Computed values

* CoGa5U [P4/mmm, tetragonal], neutral U-on-Co antisite (UCo), supercell size: 28 atoms: DFT-PBEsol (remark: doubtful) average outward displacement of the defect's nearest neighbors 0.193 angstrom, largest displacement of a host atom 0.384 angstrom
* Ir8Pd [I4/mmm, tetragonal], (001) slab, thickness t = 3.8 Å: BEEF-vdW density of electronic states g(E) within roughly 0.2 eV on either side of the Fermi level 1.939 states/eV per atom
* β-B4FeO7, Mn dopant on a Fe site (MnFe), 1 out of 4: hybrid DFT (HSE06) computed electronic gap between occupied and empty levels 3.916 eV, total spin magnetic moment of the cell 17 μB, largest on-site spin moment 4.596 μB
* B4CoNi3 [Pm, monoclinic]: PET-OMat-S (machine-learned potential) volume 8.0 Å3/atom
* tungsten ditelluride (WTe2) [P-6m2, hexagonal], sheet, 3-layer: rVV10 conduction band minimum below the vacuum level 3.82 eV
* Nb3SeS [Cmcm]: rev-vdW-DF2 volume 18.6 Å3/atom
* ordered Sr0.5Ca0.5N2 [C2, monoclinic]: PET-MAD-S 1.6 (machine-learned potential) ΔH_f -0.66 eV per atom
* In9SnBi2 [P4/mmm], neutral In vacancy (site 4 of 4), 24-atom cell, from the pure elements: DFT-PBEsol (remark: doubtful) formation energy 0.33 eV
* BiCuPtS3 [P2_12_12_1, orthorhombic], (001) slab, thickness t = 6.2 Å: DFT (r2SCAN) conduction band minimum below the vacuum level 4.43 eV
* C3MoTi2 [Pnma, orthorhombic], Ta dopant on a Ti site (TaTi) (site 1 of 2), 1 out of 16: r2SCAN+rVV10 (remark: doubtful: it includes the strain energy of another functional's geometry) energy of substitution 0.65 eV
* MgO4Ru [P2_1/c, monoclinic]: DFT (LDA) (remark: doubtful: it includes the strain energy of another functional's geometry) ΔH_f -1.82 eV per atom
* ordered ZnGeTe0.25Se0.75 [P3m1, trigonal]: hybrid DFT (HSE06) (remark: doubtful: the cell and its end members may not have kept one structure) mixing enthalpy with respect to P3m1 ZnGeTe and P3m1 ZnGeSe -11.39 meV/atom